{"formula": "Ag7FeO2", "sg": "R-3m", "xc": "r2SCAN meta-GGA", "largest site-resolved magnetic moment [μ_B]": 3.81, "saturation magnetization [T]": 0.00, "magnitude of the spin polarisation of the Fermi-level density of states [%]": 0.0, "energy by which FM order is favored over the best competing order [meV per magnetic atom]": -34}
{"formula": "CoZr3", "sg": "Cmcm", "xc": "r2SCAN meta-GGA", "largest site-resolved magnetic moment [μ_B]": 0.86, "saturation magnetization [T]": 0.00, "magnitude of the spin polarisation of the Fermi-level density of states [%]": 0.0, "energy by which FM order is favored over the best competing order [meV per magnetic atom]": -14}
{"formula": "GeMnNa", "sg": "P4/nmm", "xc": "LDA, by a search for non-collinear orders", "total magnetic moment allowing for noncollinear order [μB per formula unit]": 0.00}
{"formula": "Au2LiNaP2", "sg": "P-3m1", "xc": "GGA-PBE", "net magnetic moment μ [μ_B/atom]": 0.00}
{"formula": "CoF6K2Li", "sg": "Fm-3m", "xc": "a test of r2SCAN+U's magnetic order (no splitting calculated)", "average altermagnetic spin splitting (HSE06) [eV]": 0.000}
{"formula": "FeO3Sc", "sg": "P6_3cm", "xc": "r2SCAN meta-GGA", "ΔEf [eV/atom]": -2.75}
{"formula": "CdEuHP", "sg": "R-3m", "xc": "r2SCAN meta-GGA", "density [g/cc]": 6.05, "energy relative to competing phases [meV per atom]": 33, "cohesive energy [eV/atom]": 2.94, "total density of states (TDOS) at EF [per eV per atom]": 0.21}
{"formula": "NiTcSb2O6", "sg": "R3", "xc": "r2SCAN meta-GGA", "density [g/cc]": 5.17, "cohesive energy [eV/atom]": 4.71}
{"formula": "alpha-NaS", "sg": "P-62m", "xc": "HSE06 hybrid DFT", "calculated energy band gap [eV]": 2.00}
{"formula": "BaCuO2", "sg": "Cmcm", "xc": "r2SCAN meta-GGA", "calculated energy band gap [eV]": 0.97}
{"formula": "NbO4Yb", "sg": "C2/c", "xc": "r2SCAN meta-GGA", "ΔEf [eV/atom]": -3.27}
{"formula": "Rb2S6Sb2Ti", "sg": "P-1", "xc": "HSE06 hybrid DFT", "calculated energy band gap [eV]": 1.46}
{"formula": "Zn4N2ICl", "sg": "Pmn21", "xc": "HSE06 hybrid DFT", "calculated energy band gap [eV]": 3.39}
{"formula": "Rb3Mn2F9", "sg": "C2", "xc": "r2SCAN+U+rVV10", "density [g/cc]": 4.04, "energy relative to competing phases [meV per atom]": 54}
{"formula": "AsHSi", "sg": "R3", "xc": "r2SCAN meta-GGA", "net magnetic moment μ [μ_B/atom]": 0.00}
{"formula": "H2NaPd2", "sg": "R-3m", "xc": "r2SCAN meta-GGA", "net magnetic moment μ [μ_B/atom]": 0.00}